{"formula": "Sn4P3", "sg": "R-3m", "case": "r2SCAN structure", "xc": "r2SCAN with spin–orbit coupling + Boltzmann transport with a constant mean free path", "remark": "not checked against measurements", "transverse Lorentz-force magnetoresistance Δρ/ρ (mean over three axes, B × MFP = 100 T nm) [%]": 4.5, "transverse Lorentz-force magnetoresistance Δρ/ρ (mean over three axes, B × MFP = 1000 T nm) [%]": 87, "orbital magnetoresistance with field parallel to current (average of three axes, B times mean free path = 100 T nm) [%]": 2.2, "orbital magnetoresistance with field parallel to current (average of three axes, B times mean free path = 1000 T nm) [%]": 42}
{"formula": "CsCl-type RhLu", "case": "r2SCAN-optimized geometry", "xc": "r2SCAN with spin–orbit coupling + Boltzmann transport with a constant mean free path", "remark": "not checked against measurements", "transverse Lorentz-force magnetoresistance Δρ/ρ (mean over three axes, B × MFP = 100 T nm) [%]": 3.1, "transverse Lorentz-force magnetoresistance Δρ/ρ (mean over three axes, B × MFP = 1000 T nm) [%]": 65, "orbital magnetoresistance with field parallel to current (average of three axes, B times mean free path = 100 T nm) [%]": 0.31, "orbital magnetoresistance with field parallel to current (average of three axes, B times mean free path = 1000 T nm) [%]": 3.8}
{"formula": "La2Al2I", "sg": "P63/mmc", "case": "r2SCAN structure", "xc": "PBEsol + Boltzmann transport with a constant mean free path", "remark": "not checked against measurements; without dispersion, so weakly bound layers or chains may lie too far apart", "transverse Lorentz-force magnetoresistance Δρ/ρ (mean over three axes, B × MFP = 100 T nm) [%]": 0.54, "transverse Lorentz-force magnetoresistance Δρ/ρ (mean over three axes, B × MFP = 1000 T nm) [%]": 31, "orbital magnetoresistance with field parallel to current (average of three axes, B times mean free path = 100 T nm) [%]": 0.38, "orbital magnetoresistance with field parallel to current (average of three axes, B times mean free path = 1000 T nm) [%]": 11}
{"formula": "alpha-Ga", "case": "relaxed using the r2SCAN functional, a the shortest axis and b the longest", "xc": "HSE06 + Boltzmann transport with a constant mean free path", "remark": "not checked against measurements", "transverse Lorentz-force magnetoresistance Δρ/ρ (mean over three axes, B × MFP = 100 T nm) [%]": 4.5, "transverse Lorentz-force magnetoresistance Δρ/ρ (mean over three axes, B × MFP = 1000 T nm) [%]": 74, "orbital magnetoresistance with field parallel to current (average of three axes, B times mean free path = 100 T nm) [%]": 1.8, "orbital magnetoresistance with field parallel to current (average of three axes, B times mean free path = 1000 T nm) [%]": 30}
{"formula": "CrB-type PtHf", "case": "relaxed using the r2SCAN functional, a the shortest axis and b the longest", "xc": "LAK + Boltzmann transport with a constant mean free path", "remark": "not checked against measurements; the lattice has imaginary phonons at 295 K in one or more functionals", "transverse Lorentz-force magnetoresistance Δρ/ρ (mean over three axes, B × MFP = 100 T nm) [%]": 1.3, "transverse Lorentz-force magnetoresistance Δρ/ρ (mean over three axes, B × MFP = 1000 T nm) [%]": 38, "orbital magnetoresistance with field parallel to current (average of three axes, B times mean free path = 100 T nm) [%]": 0.66, "orbital magnetoresistance with field parallel to current (average of three axes, B times mean free path = 1000 T nm) [%]": 15}
{"formula": "Bi2Hf", "sg": "Pnnm, no. 58", "case": "at the r2SCAN equilibrium geometry, lattice constants ordered c < a < b", "xc": "HSE06 + Boltzmann transport with a constant mean free path", "remark": "not checked against measurements; without dispersion, so weakly bound layers or chains may lie too far apart", "transverse Lorentz-force magnetoresistance Δρ/ρ (mean over three axes, B × MFP = 100 T nm) [%]": 5.6, "transverse Lorentz-force magnetoresistance Δρ/ρ (mean over three axes, B × MFP = 1000 T nm) [%]": 130, "orbital magnetoresistance with field parallel to current (average of three axes, B times mean free path = 100 T nm) [%]": 1.6, "orbital magnetoresistance with field parallel to current (average of three axes, B times mean free path = 1000 T nm) [%]": 13}
{"formula": "Pb2P3O10", "sg": "Cm, no. 8", "case": "at the r2SCAN equilibrium geometry, lattice constants ordered c < a < b", "xc": "LAK + Boltzmann transport with a constant mean free path", "remark": "not checked against measurements", "transverse Lorentz-force magnetoresistance Δρ/ρ (mean over three axes, B × MFP = 100 T nm) [%]": 1.3, "transverse Lorentz-force magnetoresistance Δρ/ρ (mean over three axes, B × MFP = 1000 T nm) [%]": 34, "orbital magnetoresistance with field parallel to current (average of three axes, B times mean free path = 100 T nm) [%]": 0.48, "orbital magnetoresistance with field parallel to current (average of three axes, B times mean free path = 1000 T nm) [%]": 14}
{"formula": "Pt2Ca5", "sg": "C2/c, no. 15", "case": "r2SCAN-relaxed structure, b < c < a", "xc": "r2SCAN + Boltzmann transport with a constant mean free path", "remark": "not checked against measurements", "transverse Lorentz-force magnetoresistance Δρ/ρ (mean over three axes, B × MFP = 100 T nm) [%]": 3.7, "transverse Lorentz-force magnetoresistance Δρ/ρ (mean over three axes, B × MFP = 1000 T nm) [%]": 81, "orbital magnetoresistance with field parallel to current (average of three axes, B times mean free path = 100 T nm) [%]": 2.2, "orbital magnetoresistance with field parallel to current (average of three axes, B times mean free path = 1000 T nm) [%]": 45}
{"formula": "Cu3Sn", "sg": "P63/mmc", "case": "r2SCAN structure", "xc": "PBEsol + Boltzmann transport with a constant mean free path", "remark": "not checked against measurements", "transverse Lorentz-force magnetoresistance Δρ/ρ (mean over three axes, B × MFP = 100 T nm) [%]": 3.0, "transverse Lorentz-force magnetoresistance Δρ/ρ (mean over three axes, B × MFP = 1000 T nm) [%]": 55, "orbital magnetoresistance with field parallel to current (average of three axes, B times mean free path = 100 T nm) [%]": 1.5, "orbital magnetoresistance with field parallel to current (average of three axes, B times mean free path = 1000 T nm) [%]": 28}
{"formula": "rutile NbO2", "sg": "P42/mnm, no. 136", "case": "r2SCAN-optimized geometry", "xc": "r2SCAN + Boltzmann transport with a constant mean free path", "remark": "not checked against measurements; the lattice has imaginary phonons at 295 K in one or more functionals", "transverse Lorentz-force magnetoresistance Δρ/ρ (mean over three axes, B × MFP = 100 T nm) [%]": 0.19, "transverse Lorentz-force magnetoresistance Δρ/ρ (mean over three axes, B × MFP = 1000 T nm) [%]": 11, "orbital magnetoresistance with field parallel to current (average of three axes, B times mean free path = 100 T nm) [%]": 0.14, "orbital magnetoresistance with field parallel to current (average of three axes, B times mean free path = 1000 T nm) [%]": 7.1}
{"formula": "Pd2YO4", "sg": "I41/a, no. 88", "case": "r2SCAN-optimized geometry", "xc": "HSE06 + Boltzmann transport with a constant mean free path", "remark": "not checked against measurements", "transverse Lorentz-force magnetoresistance Δρ/ρ (mean over three axes, B × MFP = 100 T nm) [%]": 0.65, "transverse Lorentz-force magnetoresistance Δρ/ρ (mean over three axes, B × MFP = 1000 T nm) [%]": 20, "orbital magnetoresistance with field parallel to current (average of three axes, B times mean free path = 100 T nm) [%]": 0.94, "orbital magnetoresistance with field parallel to current (average of three axes, B times mean free path = 1000 T nm) [%]": 21}
{"formula": "Ga5Pd", "sg": "I4/mcm, no. 140", "case": "r2SCAN-optimized geometry", "xc": "HSE06 + Boltzmann transport with a constant mean free path", "remark": "not checked against measurements", "transverse Lorentz-force magnetoresistance Δρ/ρ (mean over three axes, B × MFP = 100 T nm) [%]": 4.4, "transverse Lorentz-force magnetoresistance Δρ/ρ (mean over three axes, B × MFP = 1000 T nm) [%]": 120, "orbital magnetoresistance with field parallel to current (average of three axes, B times mean free path = 100 T nm) [%]": 1.9, "orbital magnetoresistance with field parallel to current (average of three axes, B times mean free path = 1000 T nm) [%]": 28}
{"formula": "Mo6InSe8 Chevrel phase", "case": "r2SCAN-optimized geometry", "xc": "LAK + Boltzmann transport with a constant mean free path", "remark": "not checked against measurements", "transverse Lorentz-force magnetoresistance Δρ/ρ (mean over three axes, B × MFP = 100 T nm) [%]": 2.2, "transverse Lorentz-force magnetoresistance Δρ/ρ (mean over three axes, B × MFP = 1000 T nm) [%]": 59, "orbital magnetoresistance with field parallel to current (average of three axes, B times mean free path = 100 T nm) [%]": 1.4, "orbital magnetoresistance with field parallel to current (average of three axes, B times mean free path = 1000 T nm) [%]": 37}
{"formula": "SnAuLa", "sg": "P63mc, no. 186", "case": "r2SCAN-optimized geometry", "xc": "PBEsol + Boltzmann transport with a constant mean free path", "remark": "not checked against measurements; its Fermi surface is small, so slight doping could change this greatly", "transverse Lorentz-force magnetoresistance Δρ/ρ (mean over three axes, B × MFP = 100 T nm) [%]": 2.2, "transverse Lorentz-force magnetoresistance Δρ/ρ (mean over three axes, B × MFP = 1000 T nm) [%]": 88, "orbital magnetoresistance with field parallel to current (average of three axes, B times mean free path = 100 T nm) [%]": 0.48, "orbital magnetoresistance with field parallel to current (average of three axes, B times mean free path = 1000 T nm) [%]": 10}
{"formula": "Pt3Bi2S2", "sg": "I213", "case": "r2SCAN structure", "xc": "r2SCAN + Boltzmann transport with a constant mean free path", "remark": "not checked against measurements", "transverse Lorentz-force magnetoresistance Δρ/ρ (mean over three axes, B × MFP = 100 T nm) [%]": 1.3, "transverse Lorentz-force magnetoresistance Δρ/ρ (mean over three axes, B × MFP = 1000 T nm) [%]": 50, "orbital magnetoresistance with field parallel to current (average of three axes, B times mean free path = 100 T nm) [%]": 0.66, "orbital magnetoresistance with field parallel to current (average of three axes, B times mean free path = 1000 T nm) [%]": 22}
{"formula": "D019 Rh3Mo", "sg": "P63/mmc, no. 194", "case": "r2SCAN-optimized geometry", "xc": "r2SCAN + Boltzmann transport with a constant mean free path", "remark": "not checked against measurements", "transverse Lorentz-force magnetoresistance Δρ/ρ (mean over three axes, B × MFP = 100 T nm) [%]": 1.2, "transverse Lorentz-force magnetoresistance Δρ/ρ (mean over three axes, B × MFP = 1000 T nm) [%]": 36, "orbital magnetoresistance with field parallel to current (average of three axes, B times mean free path = 100 T nm) [%]": 0.37, "orbital magnetoresistance with field parallel to current (average of three axes, B times mean free path = 1000 T nm) [%]": 6.8}
{"formula": "Na", "sg": "Im-3m, no. 229", "case": "r2SCAN-optimized geometry", "xc": "PBEsol + Boltzmann transport with a constant mean free path", "remark": "not checked against measurements", "transverse Lorentz-force magnetoresistance Δρ/ρ (mean over three axes, B × MFP = 100 T nm) [%]": 0.00, "transverse Lorentz-force magnetoresistance Δρ/ρ (mean over three axes, B × MFP = 1000 T nm) [%]": 0.00, "orbital magnetoresistance with field parallel to current (average of three axes, B times mean free path = 100 T nm) [%]": 0.00, "orbital magnetoresistance with field parallel to current (average of three axes, B times mean free path = 1000 T nm) [%]": 0.00}
{"formula": "MoTe2", "sg": "P21/m", "case": "r2SCAN structure, axes b < a < c", "xc": "r2SCAN + Boltzmann transport with a constant mean free path", "remark": "not checked against measurements; without dispersion, so weakly bound layers or chains may lie too far apart", "transverse Lorentz-force magnetoresistance Δρ/ρ (mean over three axes, B × MFP = 100 T nm) [%]": 5.3, "transverse Lorentz-force magnetoresistance Δρ/ρ (mean over three axes, B × MFP = 1000 T nm) [%]": 160, "orbital magnetoresistance with field parallel to current (average of three axes, B times mean free path = 100 T nm) [%]": 1.2, "orbital magnetoresistance with field parallel to current (average of three axes, B times mean free path = 1000 T nm) [%]": 15}
{"formula": "WAs2", "sg": "C2/m, no. 12", "case": "r2SCAN-relaxed structure, b < c < a", "xc": "HSE06 + Boltzmann transport with a constant mean free path", "remark": "not checked against measurements", "transverse Lorentz-force magnetoresistance Δρ/ρ (mean over three axes, B × MFP = 100 T nm) [%]": 1.4, "transverse Lorentz-force magnetoresistance Δρ/ρ (mean over three axes, B × MFP = 1000 T nm) [%]": 48, "orbital magnetoresistance with field parallel to current (average of three axes, B times mean free path = 100 T nm) [%]": 0.82, "orbital magnetoresistance with field parallel to current (average of three axes, B times mean free path = 1000 T nm) [%]": 22}
{"formula": "La4B2CI5", "sg": "C2/m, no. 12", "case": "r2SCAN-relaxed structure, b < c < a", "xc": "r2SCAN + Boltzmann transport with a constant mean free path", "remark": "not checked against measurements; without dispersion, so weakly bound layers or chains may lie too far apart", "transverse Lorentz-force magnetoresistance Δρ/ρ (mean over three axes, B × MFP = 100 T nm) [%]": 1.6, "transverse Lorentz-force magnetoresistance Δρ/ρ (mean over three axes, B × MFP = 1000 T nm) [%]": 140, "orbital magnetoresistance with field parallel to current (average of three axes, B times mean free path = 100 T nm) [%]": 1.0, "orbital magnetoresistance with field parallel to current (average of three axes, B times mean free path = 1000 T nm) [%]": 41}
{"formula": "Li7Ge2", "sg": "Cmmm, no. 65", "case": "at the r2SCAN equilibrium geometry, lattice constants ordered c < a < b", "xc": "r2SCAN with spin–orbit coupling + Boltzmann transport with a constant mean free path", "remark": "not checked against measurements", "transverse Lorentz-force magnetoresistance Δρ/ρ (mean over three axes, B × MFP = 100 T nm) [%]": 0.96, "transverse Lorentz-force magnetoresistance Δρ/ρ (mean over three axes, B × MFP = 1000 T nm) [%]": 42, "orbital magnetoresistance with field parallel to current (average of three axes, B times mean free path = 100 T nm) [%]": 0.40, "orbital magnetoresistance with field parallel to current (average of three axes, B times mean free path = 1000 T nm) [%]": 19}
{"formula": "SnZn5La2", "sg": "Cmcm, no. 63", "case": "relaxed using the r2SCAN functional, a the shortest axis and b the longest", "xc": "LAK + Boltzmann transport with a constant mean free path", "remark": "not checked against measurements", "transverse Lorentz-force magnetoresistance Δρ/ρ (mean over three axes, B × MFP = 100 T nm) [%]": 3.0, "transverse Lorentz-force magnetoresistance Δρ/ρ (mean over three axes, B × MFP = 1000 T nm) [%]": 72, "orbital magnetoresistance with field parallel to current (average of three axes, B times mean free path = 100 T nm) [%]": 1.6, "orbital magnetoresistance with field parallel to current (average of three axes, B times mean free path = 1000 T nm) [%]": 31}
{"formula": "Ru3La2Ge5", "sg": "Ibam, no. 72", "case": "at the r2SCAN equilibrium geometry, lattice constants ordered c < a < b", "xc": "r2SCAN with spin–orbit coupling + Boltzmann transport with a constant mean free path", "remark": "not checked against measurements", "transverse Lorentz-force magnetoresistance Δρ/ρ (mean over three axes, B × MFP = 100 T nm) [%]": 6.1, "transverse Lorentz-force magnetoresistance Δρ/ρ (mean over three axes, B × MFP = 1000 T nm) [%]": 160, "orbital magnetoresistance with field parallel to current (average of three axes, B times mean free path = 100 T nm) [%]": 2.4, "orbital magnetoresistance with field parallel to current (average of three axes, B times mean free path = 1000 T nm) [%]": 27}
{"formula": "Pd4Nb5P4", "sg": "I4/m, no. 87", "case": "r2SCAN-optimized geometry", "xc": "LAK + Boltzmann transport with a constant mean free path", "remark": "not checked against measurements", "transverse Lorentz-force magnetoresistance Δρ/ρ (mean over three axes, B × MFP = 100 T nm) [%]": 2.6, "transverse Lorentz-force magnetoresistance Δρ/ρ (mean over three axes, B × MFP = 1000 T nm) [%]": 68, "orbital magnetoresistance with field parallel to current (average of three axes, B times mean free path = 100 T nm) [%]": 1.0, "orbital magnetoresistance with field parallel to current (average of three axes, B times mean free path = 1000 T nm) [%]": 22}
{"formula": "fluorite-type LuH2", "sg": "Fm-3m, no. 225", "case": "r2SCAN-optimized geometry", "xc": "r2SCAN + Boltzmann transport with a constant mean free path", "remark": "not checked against measurements", "transverse Lorentz-force magnetoresistance Δρ/ρ (mean over three axes, B × MFP = 100 T nm) [%]": 0.055, "transverse Lorentz-force magnetoresistance Δρ/ρ (mean over three axes, B × MFP = 1000 T nm) [%]": 4.8, "orbital magnetoresistance with field parallel to current (average of three axes, B times mean free path = 100 T nm) [%]": 0.057, "orbital magnetoresistance with field parallel to current (average of three axes, B times mean free path = 1000 T nm) [%]": 4.7}
{"formula": "NiP", "sg": "Pbca, no. 61", "case": "relaxed using the r2SCAN functional, a the shortest axis and b the longest", "xc": "HSE06 + Boltzmann transport with a constant mean free path", "remark": "not checked against measurements", "transverse Lorentz-force magnetoresistance Δρ/ρ (mean over three axes, B × MFP = 100 T nm) [%]": 1.3, "transverse Lorentz-force magnetoresistance Δρ/ρ (mean over three axes, B × MFP = 1000 T nm) [%]": 62, "orbital magnetoresistance with field parallel to current (average of three axes, B times mean free path = 100 T nm) [%]": 0.33, "orbital magnetoresistance with field parallel to current (average of three axes, B times mean free path = 1000 T nm) [%]": 7.5}
{"formula": "Au2BaSb2", "sg": "P21/m, no. 11", "case": "crystal structure from r2SCAN, cell edges b, a, c in order of increasing length", "xc": "LAK + Boltzmann transport with a constant mean free path", "remark": "not checked against measurements; without dispersion, so weakly bound layers or chains may lie too far apart", "transverse Lorentz-force magnetoresistance Δρ/ρ (mean over three axes, B × MFP = 100 T nm) [%]": 3.4, "transverse Lorentz-force magnetoresistance Δρ/ρ (mean over three axes, B × MFP = 1000 T nm) [%]": 80, "orbital magnetoresistance with field parallel to current (average of three axes, B times mean free path = 100 T nm) [%]": 1.3, "orbital magnetoresistance with field parallel to current (average of three axes, B times mean free path = 1000 T nm) [%]": 24}
{"formula": "δ′-Ti2N", "case": "r2SCAN-optimized geometry", "xc": "LAK + Boltzmann transport with a constant mean free path", "remark": "not checked against measurements", "transverse Lorentz-force magnetoresistance Δρ/ρ (mean over three axes, B × MFP = 100 T nm) [%]": 1.8, "transverse Lorentz-force magnetoresistance Δρ/ρ (mean over three axes, B × MFP = 1000 T nm) [%]": 42, "orbital magnetoresistance with field parallel to current (average of three axes, B times mean free path = 100 T nm) [%]": 0.72, "orbital magnetoresistance with field parallel to current (average of three axes, B times mean free path = 1000 T nm) [%]": 14}
{"formula": "L10 AuCu", "case": "r2SCAN-optimized geometry", "xc": "r2SCAN + Boltzmann transport with a constant mean free path", "remark": "not checked against measurements; the lattice has imaginary phonons at 295 K in one or more functionals", "transverse Lorentz-force magnetoresistance Δρ/ρ (mean over three axes, B × MFP = 100 T nm) [%]": 1.0, "transverse Lorentz-force magnetoresistance Δρ/ρ (mean over three axes, B × MFP = 1000 T nm) [%]": 21, "orbital magnetoresistance with field parallel to current (average of three axes, B times mean free path = 100 T nm) [%]": 0.11, "orbital magnetoresistance with field parallel to current (average of three axes, B times mean free path = 1000 T nm) [%]": 1.8}
{"formula": "Sn4Ir", "sg": "I41/acd, no. 142", "case": "r2SCAN-optimized geometry", "xc": "LAK + Boltzmann transport with a constant mean free path", "remark": "not checked against measurements", "transverse Lorentz-force magnetoresistance Δρ/ρ (mean over three axes, B × MFP = 100 T nm) [%]": 5.1, "transverse Lorentz-force magnetoresistance Δρ/ρ (mean over three axes, B × MFP = 1000 T nm) [%]": 84, "orbital magnetoresistance with field parallel to current (average of three axes, B times mean free path = 100 T nm) [%]": 2.1, "orbital magnetoresistance with field parallel to current (average of three axes, B times mean free path = 1000 T nm) [%]": 24}
{"formula": "base-centered orthorhombic (BCO) NiTi", "case": "relaxed using the r2SCAN functional, a the shortest axis and b the longest", "xc": "LAK + Boltzmann transport with a constant mean free path", "remark": "not checked against measurements", "transverse Lorentz-force magnetoresistance Δρ/ρ (mean over three axes, B × MFP = 100 T nm) [%]": 1.1, "transverse Lorentz-force magnetoresistance Δρ/ρ (mean over three axes, B × MFP = 1000 T nm) [%]": 38, "orbital magnetoresistance with field parallel to current (average of three axes, B times mean free path = 100 T nm) [%]": 0.46, "orbital magnetoresistance with field parallel to current (average of three axes, B times mean free path = 1000 T nm) [%]": 8.1}
{"formula": "NiHf2P", "sg": "P21/m, no. 11", "case": "crystal structure from r2SCAN, cell edges b, a, c in order of increasing length", "xc": "r2SCAN + Boltzmann transport with a constant mean free path", "remark": "not checked against measurements", "transverse Lorentz-force magnetoresistance Δρ/ρ (mean over three axes, B × MFP = 100 T nm) [%]": 1.8, "transverse Lorentz-force magnetoresistance Δρ/ρ (mean over three axes, B × MFP = 1000 T nm) [%]": 49, "orbital magnetoresistance with field parallel to current (average of three axes, B times mean free path = 100 T nm) [%]": 0.84, "orbital magnetoresistance with field parallel to current (average of three axes, B times mean free path = 1000 T nm) [%]": 20}